When an O atom (bonded to 3 In, 1 Ga and 1 Zn at 1.92 to 2.51 Å) in amorphous mixed oxide of indium, gallium and zinc in the atomic proportions 3:2:1 (defect-free, quenched sample 5) is calculated with r2SCAN (remark: such values missed their lab check; a learned potential made the glass), the quadrupole coupling C_Q of ¹⁷O is 3.08 MHz and the field-gradient asymmetry η is 0.60. We ran HSE06 on r2SCAN geometries on an O atom (bonded to 3 In and 1 Ga; 2.42 Å from the defect) at an O vacancy (charge +2; the missing O was bonded to 2 In and 2 Ga; nearest metals Ga at 2.3 Å, Ga at 2.3 Å, In at 2.4 Å, In at 2.4 Å and In at 3.6 Å) in amorphous indium gallium oxide with an atomic In:Ga ratio of 2:1 (remark: such values missed their lab check; a learned potential made the glass) and found that its quadrupole coupling C_Q of ¹⁷O is -3.01 MHz.